First-principles data

compound & space group & functional & remark & bulk modulus K [GPa] \\
\hline
Ti3WNi2 & P4/mmm, No. 123 & EAM (force field) & doubtful: it relaxed to a cell whose proportions differ from the given one's by over 8% & 150 \\
Ba3FeTaNbO9 & P3m1, No. 156 & SevenNet-l3i5 (machine-learned potential) & - & 128 \\
Y5Cu4Al & P4/mmm, No. 123 & DFT-PBEsol & - & 76 \\
AgSn2As3 & Cc & DFT-r2SCAN & - & 56 \\
Ba2LiAg3InGe3 & P-4m2, No. 115 & PET-OMat-S (machine-learned potential) & - & 47 \\
CrPdPt3 & Cm & PET-OMat-S (machine-learned potential) & - & 153 \\
Sr3Ca3HfO8 & C2/m, No. 12 & DFT-PBEsol & - & 100 \\
BaCaAg2Zn2 & P-3m1, No. 164 & SevenNet-l3i5 (machine-learned potential) & - & 41 \\
CrRu5Al4 & P4/mmm & DFT-PBEsol & - & 231 \\
Zr4TiZn & P4/mmm, No. 123 & DFT-PBEsol & - & 103 \\
BaSnPbTe3 & C2/m, No. 12 & PET-MAD-S 1.6 (machine-learned potential) & - & 36 \\
TaRuSi & P21/m & DFT-PBEsol & - & 256 \\